Calculations on PbLaScO4 in I4mm (+1.5% uniaxial strain along [001]) with PBEsol yield a mean transverse strain of -0.621 %.

Calculations on Co$_2$Pd in P$\bar{3}$m1, #164 (uniaxial [0001] strain of -1.5%) with PBE yield a mean transverse strain of 0.386 %.

Calculations on SrCaRu$_2$O$_6$ in I$\bar{4}$2m, #121 (uniaxial [110] strain of -1.5%) with PBEsol yield a mean transverse strain of 0.369 %.

With PBE+D3(BJ), we obtain for BiSbTe$_3$ in R$\bar{3}$m, #166 (uniaxial [1$\bar{1}$00] strain of +3%) a mean transverse strain of -0.979 %.

Calculations on Cd$_2$GeSiO$_6$ in R3, #146 (uniaxial [0001] strain of +2.4%) with r2SCAN yield a mean transverse strain of -0.461 %.

With PBE, we obtain for Fe$_7$Co$_4$Ni$_3$ in P4/mmm, #123 (uniaxial [001] strain of +1%) a mean transverse strain of -0.497 %.

Calculations on tetradymite-type Sb2SeTe2 in R-3m (+1.5% uniaxial strain along [11-20]) with PBE+D3(BJ) yield a mean transverse strain of -0.498 %.

With PBE, we obtain for MgScGaO4 in R3m (+3% uniaxial strain along [0001]) a mean transverse strain of -0.812 %.

With PBE, we obtain for SnSi$_5$C$_4$Ge$_2$ in P3m1, #156 (uniaxial [1$\bar{1}$00] strain of +1.2%) a mean transverse strain of -0.256 %.

Calculations on pyrophanite (MnTiO3) in R-3 (+1% uniaxial strain along [0001]) with PBEsol yield a mean transverse strain of -0.258 %.

Calculations on Mn$_3$CuAs$_2$ in P4mm, #99 (uniaxial [110] strain of +2.4%) with PBEsol yield a mean transverse strain of -0.615 %.

Calculations on HfSnSi$_2$O$_8$ in I$\bar{4}$m2, #119 (uniaxial [001] strain of -1.5%) with PBEsol yield a mean transverse strain of 0.499 %.

With PBEsol, we obtain for CdZnTe2 in P3m1 (+1.6% uniaxial strain along [1-100]) a mean transverse strain of -0.486 %.

With PBE, we obtain for Zn2SSe in P3m1 (+4.5% uniaxial strain along [11-20]) a mean transverse strain of -1.299 %.

With r2SCAN, we obtain for stannite Cu$_2$HgSiTe$_4$ in I$\bar{4}$2m, #121 (uniaxial [110] strain of +1.5%) a mean transverse strain of -0.450 %.

With PBEsol, we obtain for NaLiAsPN$_4$ in I$\bar{4}$, #82 (uniaxial [001] strain of +0.75%) a mean transverse strain of -0.233 %.